First-principles data

compound	space group	case	functional	remark	result
tetragonal manganese lanthanum carbide MnLa₂C₂	I4/mmm	-	MACE-MPA-0 (machine-learned potential)	-	softest optical mode frequency at q = 0 (negative if unstable) 102.3 cm^-1
tetragonal CaTiO₃	I4/mcm	-	DFT (PBEsol)	-	softest optical mode frequency at q = 0 (negative if unstable) -105.4 cm^-1
tetragonal ordered Mg₀.₂₅Zn₀.₇₅Se	P-4m2	-	DFT (PBEsol)	-	softest optical mode frequency at q = 0 (negative if unstable) 56.79 cm^-1; mean electronic dielectric constant ε_∞ 6.654; mean long-wavelength refractive index 2.580
tetragonal Hg₂GeTe₄	I-42m	-	PET-OMAD-S (machine-learned potential)	-	softest optical mode frequency at q = 0 (negative if unstable) 32.78 cm^-1
cubic zirconium manganese rhodium germanide ZrMnRhGe	F-43m	-	PET-OMat-S+D3(BJ) (machine-learned potential)	-	softest optical mode frequency at q = 0 (negative if unstable) 188.8 cm^-1
rhombohedral magnesium mercury zinc telluride MgHgZn₂Te₄	R3m	-	MACE-MPA-0+D3(BJ) (machine-learned potential)	-	softest optical mode frequency at q = 0 (negative if unstable) 19.44 cm^-1
monoclinic C₄Te₆	P2₁/c	at p = 2 GPa	r2SCAN+D3(BJ)	-	softest optical mode frequency at q = 0 (negative if unstable) 34.26 cm^-1
orthorhombic LaNi₂SiN	Cmcm	-	MACE-MPA-0 (machine-learned potential)	-	softest optical mode frequency at q = 0 (negative if unstable) 69.61 cm^-1
triclinic C₉H₈INO₂S	P-1	at p = 6 GPa	HSE06+D3(BJ)	doubtful: the cell isn't fully relaxed	softest optical mode frequency at q = 0 (negative if unstable) 59.86 cm^-1
monoclinic Ta-W-Ti-Cr compound TaW₂Ti₄Cr₂	C2/m	-	DFT (PBEsol)	-	softest optical mode frequency at q = 0 (negative if unstable) 113.1 cm^-1
tetragonal Ta-Ru compound Ta₄Ru	I4/m	-	PET-OMat-S (machine-learned potential)	-	softest optical mode frequency at q = 0 (negative if unstable) 127.5 cm^-1
tetragonal ruthenium germanide RuGe₂	P4/mmm	-	DFT (PBEsol)	-	softest optical mode frequency at q = 0 (negative if unstable) 115.4 cm^-1
orthorhombic In₂Al₃PAs₄	Imm2	-	MACE-MPA-0+D3(BJ) (machine-learned potential)	-	softest optical mode frequency at q = 0 (negative if unstable) 50.72 cm^-1
rhombohedral lanthanum nickel tantalum oxide LaNi₂TaO₆	R3	-	CHGNet 0.3.0 (machine-learned potential)	-	softest optical mode frequency at q = 0 (negative if unstable) 88.74 cm^-1
C12H4I4O2S4	P-1	at 4 GPa	rVV10	-	softest optical mode frequency at q = 0 (negative if unstable) 50.12 cm^-1
orthorhombic Pd-In compound PdIn₃	Pmmn	-	PET-OMat-S (machine-learned potential)	-	softest optical mode frequency at q = 0 (negative if unstable) -44.08 cm^-1
monoclinic Rh-Zn-Ga compound RhZn₂Ga	P2₁/m	-	PET-MAD-S 1.6 (machine-learned potential)	-	softest optical mode frequency at q = 0 (negative if unstable) 54.66 cm^-1
trigonal cobalt rhodium arsenide CoRhAs₂	P-3m1	-	PET-OMat-S (machine-learned potential)	-	softest optical mode frequency at q = 0 (negative if unstable) 93.27 cm^-1
trigonal Mg₃Be₃Se₅Te	P3m1	-	DFT (PBEsol)	-	softest optical mode frequency at q = 0 (negative if unstable) 26.87 cm^-1; mean electronic dielectric constant ε_∞ 5.681; mean long-wavelength refractive index 2.384; extraordinary minus ordinary refractive index -0.023
MgIn3	Pm-3m	-	DFT-LDA	-	softest optical mode frequency at q = 0 (negative if unstable) 66.20 cm^-1
Ag8Fe	I4/mmm	-	SevenNet-l3i5 (machine-learned potential)	not the ground state	softest optical mode frequency at q = 0 (negative if unstable) 81.83 cm^-1
Mg2NCl	R-3m	-	DFT (PBEsol)	-	softest optical mode frequency at q = 0 (negative if unstable) 91.58 cm^-1
tetragonal Ti-Rh-Ni compound Ti₃Rh₄Ni	P4/mmm	-	PET-OMat-S (machine-learned potential)	-	softest optical mode frequency at q = 0 (negative if unstable) 83.10 cm^-1
orthorhombic Tl₂PdF₃I	Amm2	-	SevenNet-l3i5 (machine-learned potential)	-	softest optical mode frequency at q = 0 (negative if unstable) 16.72 cm^-1